First-principles data

With binary-encounter-Bethe (BEB) theory on G0W0 levels//ωB97X-D3(BJ), we obtain for gaseous YMe3 (name: trimethylyttrium) (remark: not checked against measurements) a Maxwell-averaged electron ionisation rate coefficient ⟨σv⟩ at Te = 2 eV of 8.9e-16 m³/s, a Maxwell-averaged electron ionisation rate coefficient ⟨σv⟩ at Te = 3 eV of 5.8e-15 m³/s, a Maxwell-averaged electron ionisation rate coefficient ⟨σv⟩ at Te = 5 eV of 3.1e-14 m³/s and a Maxwell-averaged electron ionisation rate coefficient ⟨σv⟩ at Te = 10 eV of 1.4e-13 m³/s.
With HSE06 hybrid DFT, we obtain for a regular Si–O bond near the interface of orthorhombic-phase HfO2(100) on amorphous SiO2 (0.6 Å into the amorphous SiO2 from interface 1, total charge 0, reaction: among the atoms of Si-O + H2O, a step that breaks Hf-O, Hf-O and O-H and forms Hf-O and O-H) (remark: one path at one site in one model; a more direct path may be much lower; not checked against measurements) a transition-state energy relative to the isolated neutral site and gas-phase H2O of 1.02 eV.
Calculations on substrate-free 1L 1T-PtSe2 containing an intralayer Ni interstitial with HSE06 hybrid DFT (remark: the spin is unsure; such sites, shapes and spins missed their lab check) yield a total spin magnetization for charge state +1 of 3 μB.
With r2SCAN+rVV10, we obtain for the ligand transfer Cl* + Hhfac → hfac* + HCl, which hands hfac to a top Ga atom (originally bonded to 3 N and 2 Cl) on GaN(0001), with three Cl for every four top Ga atoms (1.05 nm² cell) (remark: this method missed its lab check on barriers; a higher saddle may lie on the way; a lower path may exist; includes a rearrangement after desorption; the polar slab has an unscreened field) a maximum energy climb along the path through desorption, from any state to a later one of 1.21 eV.
With DFT (PBEsol), we obtain for the band of the Mo-F stretch of F bonded to Mo (mixed with the Al-O stretch of OH bonded to two Al; the lower in wavenumber of 2 such; one mode per cell) at the reacting site before the step O-H* + O-MoF5* → (O)2MoF4* + HF (earlier: MoF6 binds at O-H and loses F as HF) on hydroxylated alpha-Al2O3 (0001) carrying 15.3 × 10¹⁴ bridging OH/cm² (1.4 nm² cell) a mean length of the bonds involved in the stretch of 1.896 Å.
With r2SCAN meta-GGA, we obtain for vacancy-mediated Ni diffusion in cubic Mo3Si (trimolybdenum silicide) in Pm-3n (on Mo's site, paired with a vacancy of Mo) (remark: not checked against measurements) a vacancy–solute binding energy, positive for attraction of 0.35 eV.
Calculations on RuH2(PF3)(ads) → RuH2(ads) + PF3(ads) on mixed-terminated (Al/Ru) RuAl(110) with rev-vdW-DF2 (remark: the saddle has no imaginary mode on a rigid slab) yield a d(Ru–F) at the transition state for the bond being cleaved of 2.88 Å, a q_Bader(ads) at the TS of -0.83 e and a ZPE correction to Ea,fwd of -0.04 eV.
Calculations on the splitting of surface-bound H2O2 into surface-bound OOH and one hydrogen adatom on iridium (111) precovered with methylcyclopentadienyl at an areal density of 1.9 nm⁻² (1.61 nm² cell) with RPBE//rev-vdW-DF2 (remark: the clean surface's cell may differ in width) yield a change in transition-state energy from the clean surface, with both energies relative to the gas of -0.06 eV.
Calculations on N diffusion along the Σ5 (310)[001] symmetric tilt grain boundary in fcc Cu with DFT (PBEsol) (remark: the same calculation in r2SCAN missed its lab check) yield a Q along [001] (formation + migration) of 0.61 eV, a Q along [1-30] (formation + migration) of 0.99 eV, an activation energy in the easiest direction minus the bulk value of -0.47 eV and a difference between grain-boundary and bulk activation energies plus segregation energy (lowest-barrier direction) of -1.35 eV.
Calculations on Sb_Ga in GaP (gallium monophosphide) (charge -1, spin 1/2, about C3v symmetry, nucleus: P with 4 Ga at 2.36 to 2.37 Å, 3.85 Å from the atom with the most spin, mean of 3 alike) with HSE06 hybrid DFT yield a Voronoi atomic spin population ρ of 0.012 electrons, a local s-channel spin population (PAW-sphere projection) of 0.002 electrons, an atomic p spin population ρp (PAW sphere) of 0.002 electrons and a d contribution to the site's PAW-sphere spin magnetisation of 0.001 electrons.
Calculations on the reaction H2O(g) + H* → OH* + H2(g) (exchange with a surface group; the molecule's H atom bonds to the surface group's H atom, and the rest of the molecule stays on the surface) at a surface In atom on otherwise bare InN(11-20) (1.40 nm² cell) with ωB97M-V//r2SCAN+rVV10 (remark: not checked against measurements; a higher saddle may lie on the way; the barrier may be largely the molecule's release from another site; the saddle covers only part of the step) yield an activation energy from the adsorbed state of 1.59 eV, an energy of the transition state above the separated reactants of 0.07 eV, an activation energy of the reverse reaction starting from the adsorbed products of 0.00 eV and an overall barrier height, largest energy difference between any state and a later, higher one, counting desorption of 1.75 eV.
Calculations on SiH2(NHtBu)2 adsorbed on bare Ti(0001) (coverage 0.64 per nm², intact) with r2SCAN+rVV10 (remark: the slab's magnetism is unchecked; the slab's magnetism is probably much exaggerated; at best metastable, as a reacted form is lower in r2SCAN+rVV10) yield a surface deformation energy of 0.58 eV, a deformation energy of the adsorbate of 2.00 eV, an interaction energy between the deformed adsorbate and the deformed surface of -5.42 eV and a nonlocal vdW term of the adsorption energy of -0.80 eV.